Computed values

Within hybrid DFT (HSE06), neutral antisite Sc on the In sublattice (ScIn) in GaIn$_{2}$Sc$_{2}$N$_{5}$ (R-3m, rhombohedral) (30-site supercell, all Δμ = 0 relative to the elemental phases) is found to have a formation energy of -4.66 eV.
Within hybrid DFT (HSE06), a neutral H interstitial in MgCdSSe (P3m1) (48-atom cell, from the pure elements) (remark: doubtful: it includes the strain energy of another functional's geometry) is found to have a formation energy of 2.28 eV.
Neutral antisite Al on the Ti sublattice (AlTi) in Al$_{3}$Ti (R-3m, rhombohedral) (36-atom supercell, Ti-rich conditions) was studied in hybrid DFT (HSE06) (remark: doubtful: it includes the strain energy of another functional's geometry), where its formation energy equals 0.08 eV.
A neutral Ba vacancy in BaPd3Ga4 (P4/mmm) (32-atom cell, from the pure elements) was studied in SOGGA (remark: doubtful: it includes the strain energy of another functional's geometry), where its formation energy equals 4.00 eV.
A neutral Hf-site vacancy (VHf) in Ag$_{3}$Hf (P4/nmm, tetragonal) (32-atom supercell, Hf-rich conditions) was studied in DFT (r2SCAN), where its formation energy equals 3.13 eV.
Within GAM, a neutral Zn-on-Cr antisite in CrIr2Zn (P4/mmm) (32-atom cell, from the pure elements) (remark: doubtful: it includes the strain energy of another functional's geometry) is found to have a formation energy of 0.76 eV.
Within DFT (r2SCAN), a neutral Sb-site vacancy (VSb) in K$_{2}$RbSbBr$_{6}$ (R3, rhombohedral) (40-site supercell, all Δμ = 0 relative to the elemental phases) is found to have a formation energy of 5.26 eV.
Within rVV10, a neutral S-site vacancy (VS) (site 1 of 4) in SnMo$_{2}$WS$_{8}$ (P-6m2, hexagonal) (48-site supercell, all Δμ = 0 relative to the elemental phases) is found to have a formation energy of 3.68 eV.
Within OFR2, neutral antisite Ir on the Ca sublattice (IrCa) in Ir$_{4}$CaSi$_{2}$ (P4$_{2}$/mnm, tetragonal) (28-site supercell, all Δμ = 0 relative to the elemental phases) (remark: doubtful: it includes the strain energy of another functional's geometry) is found to have a formation energy of 4.29 eV.
Neutral antisite Al on the Ga sublattice (AlGa) in Al$_{2}$GaSc$_{2}$N$_{5}$ (R-3m, rhombohedral) (40-site supercell, all Δμ = 0 relative to the elemental phases) was studied in hybrid DFT (HSE06) (remark: doubtful: it includes the strain energy of another functional's geometry), where its formation energy equals -2.38 eV.
A neutral Ni-site vacancy (VNi) in sigma-Ni$_{2}$P$_{2}$O$_{7}$ (44-site supercell, all Δμ = 0 relative to the elemental phases) was studied in BEEF-vdW (remark: not the ground state; doubtful: it includes the strain energy of another functional's geometry), where its formation energy equals 3.14 eV.
Within OFR2, a neutral Ta-site vacancy (VTa) (next to 8 Ta) in MoTa$_{3}$ (Fm-3m, cubic) (32-atom supercell, Ta-rich conditions) is found to have a formation energy of 2.51 eV.
A neutral Sn-site vacancy (VSn) in Sn$_{2}$In$_{5}$ (C2/m, monoclinic) (28-atom supercell, In-rich conditions) was studied in DFT (r2SCAN), where its formation energy equals 0.09 eV.
Within hybrid DFT (HSE06), a neutral Pt-site vacancy (VPt) (site 1 of 2) in In$_{4}$Pd$_{5}$Pt$_{4}$ (P-1, triclinic) (26-site supercell, all Δμ = 0 relative to the elemental phases) (remark: doubtful: it includes the strain energy of another functional's geometry) is found to have a formation energy of 1.16 eV.
Neutral antisite Ti on the Zr sublattice (TiZr) in TiZr$_{2}$HfO$_{8}$ (C2/m, monoclinic) (36-site supercell, all Δμ = 0 relative to the elemental phases) was studied in WC (remark: doubtful: it includes the strain energy of another functional's geometry), where its formation energy equals 1.03 eV.
A neutral Ti-site vacancy (VTi) (site 3 of 4) in NbTi$_{4}$ZrN$_{6}$ (P3m1, trigonal) (48-site supercell, all Δμ = 0 relative to the elemental phases) was studied in PET-OMat-S (machine-learned potential) (remark: doubtful: the cells may differ in a second way, such as a distortion that only some of them made, so their differences needn't come from the stated change), where its formation energy equals 3.19 eV.
A neutral interstitial Cu atom ($\mathrm{Cu_{i}}$) in TiZrBa$_{2}$O$_{6}$ (Fm-3m, cubic) (30-site supercell, all Δμ = 0 relative to the elemental phases) was studied in DFT (PBEsol) (remark: doubtful: it includes the strain energy of another functional's geometry), where its formation energy equals 4.75 eV.
A neutral Ga-site vacancy (VGa) (12-fold site) in Ga$_{5}$IrSc$_{3}$ (P31m, trigonal) (27-site supercell, all Δμ = 0 relative to the elemental phases) was studied in TM (remark: doubtful: it includes the strain energy of another functional's geometry), where its formation energy equals 2.94 eV.
A neutral S-site vacancy (VS) (site 4 of 4) in MoW$_{3}$S$_{4}$Se$_{2}$Te$_{2}$ (P3m1, trigonal) (36-site supercell, all Δμ = 0 relative to the elemental phases) was studied in rVV10, where its formation energy equals 3.65 eV.
Within DFT (r2SCAN), a neutral interstitial Li atom ($\mathrm{Li_{i}}$) in FeSr$_{3}$N$_{3}$ (P6$_{3}$/m, hexagonal) (28-site supercell, all Δμ = 0 relative to the elemental phases) is found to have a formation energy of 1.38 eV.
Within PBEsol+D3(BJ), a neutral S vacancy in MgCdS2 (P-4m2) (32-atom cell, from the pure elements) (remark: doubtful: it includes the strain energy of another functional's geometry) is found to have a formation energy of 3.71 eV.
A neutral Au vacancy in AuAg4Ga (Amm2) (36-atom cell, from the pure elements) was studied in PET-MAD-S 1.6 (machine-learned potential), where its formation energy equals 0.98 eV.
Within hybrid DFT (HSE06), neutral antisite Te on the Se sublattice (TeSe) (site 2 of 3) in Hg$_{4}$CdSe$_{3}$Te$_{2}$ (Cm, monoclinic) (30-site supercell, all Δμ = 0 relative to the elemental phases) (remark: doubtful: it includes the strain energy of another functional's geometry) is found to have a formation energy of 0.08 eV.
Within r²SCAN+D3(BJ)-ATM, a neutral interstitial Cu atom ($\mathrm{Cu_{i}}$) in IrLiNa$_{2}$Cl$_{6}$ (R3, rhombohedral) (40-site supercell, all Δμ = 0 relative to the elemental phases) is found to have a formation energy of 1.92 eV.